Calculated properties

HfS₂Cl₂ (C2/m)
functional: MS2
calculated direct gap Eg,dir: 1.895 eV

Ga₂MgGeN₄ (I4̄2m)
functional: HSE12
calculated direct gap Eg,dir: 3.839 eV

K2CuCoH6 (P-3m1), (11-20) surface, 11.1 Å film
functional: HLE17
calculated direct gap Eg,dir: 1.880 eV

In5AsSb4 (I-4), (100) surface, 15.2 Å film
functional: HISS+SOC
calculated direct gap Eg,dir: 1.140 eV

Y2SnTe4 (C2/m), (001) surface, 13.5 Å film
functional: r2SCAN meta-GGA
calculated direct gap Eg,dir: 1.114 eV

ZnCd₂MgSe₄ (P3m1), (112̄0) surface plane, d_slab = 10.5 Å
functional: vdW-DF3-opt1
calculated direct gap Eg,dir: 1.584 eV

KBr2 (C2/m), (010) surface, 4.9 Å film
functional: HSEsol
calculated direct gap Eg,dir: 3.490 eV

Ge₂SeTe (P2₁/m), 2D sheet, 1 layer thick
functional: GW (G0W0@r2SCAN)
calculated direct gap Eg,dir: 1.029 eV

GaIn₄PAs₄ (Cm), (010) surface plane, d_slab = 4.2 Å
functional: HLE16
calculated direct gap Eg,dir: 2.315 eV

ZrMgN₂ (I4₁/amd)
functional: HSE06 hybrid DFT
calculated direct gap Eg,dir: 1.607 eV

ZnHg₃Te₄ (R3m), (112̄0) surface plane, d_slab = 6.8 Å
functional: PBEsol+D3
calculated direct gap Eg,dir: 1.278 eV

TiZrHf₃Se₁₀ (Cm), 2D sheet, 1 layer thick
functional: rVV10
calculated direct gap Eg,dir: 0.195 eV